DFT results

r²SCAN+rVV10 run on vacancy-compensated Ga-doped Pca2₁ ZrO2, Ga on 6.25% of cation sites and vacancies on 1.56% of O sites, clamped to the polar phase's (001) plane at -1% biaxial strain, in its own lowest orientation, one quasi-random Zr30Ga2O63 cell finished: average Bader charge of Ga = 2.01 e, average Bader charge of Zr = 2.69 e, average Bader charge of O = -1.34 e